Calculated properties

LiMnPO$_{4}$·6H$_{2}$O (R3c) was studied in r²SCAN+U+rVV10 (remark: the magnetic order is undecided), where its maximum on-site magnetic moment equals 4.29 μ_B and its μ$_{0M}$ equals 0.28 T. Within DFT-r2SCAN, TlPb$_{2}$CmTe$_{4}$ (I4/mmm) is found to have a maximum on-site magnetic moment of 6.86 μ_B, a μ$_{0M}$ of 0.00 T and an E(lowest non-FM order) − E(FM) of -4 meV per magnetic atom.